DFT results

Q: What does r²SCAN+rVV10 give for Hf2TeS6 [C2/m]?
A: The bulk over shear modulus is 1.71, the longitudinal sound speed is 3.45 km/s, the transverse sound speed is 1.98 km/s, the mean sound speed is 2.20 km/s, the Debye temperature is 228 K and the minimum lattice thermal conductivity is 0.50 W/(m K).

Task: estimate the r2SCAN result for BaSm2FeS5 [I4/mcm].
Answer: bulk over shear modulus 1.77, longitudinal sound speed 4.78 km/s, transverse sound speed 2.71 km/s, mean sound speed 3.01 km/s, Debye temperature 316 K and minimum lattice thermal conductivity 0.71 W/(m K)